crystal & symmetry & system & theory & elastic stiffness coefficient c44 [GPa] & Voigt-Reuss-Hill Poisson ratio ν_VRH & polycrystalline P-wave velocity [km s⁻¹] & polycrystalline transverse sound velocity [km s⁻¹] & Debye temperature (elastic) [K] \\
\hline
Li2MgCdSb2 & P-4m2 & on the lattice of Li2MgCdBi2 & MACE-MPA-0+D3(BJ) (machine-learned potential) & 13.22 & 0.322 & 3.231 & 1.657 & 188.3 \\
Lu5Sb3S & P63/mcm & - & PET-OMAD-S (machine-learned potential) & 29.68 & 0.280 & 3.399 & 1.878 & 219.2 \\